compound  symmetry  method  computed E<sub>g</sub> [eV]
Ca<sub>2</sub>SeF<sub>2</sub>  Fmmm  PBE0  4.31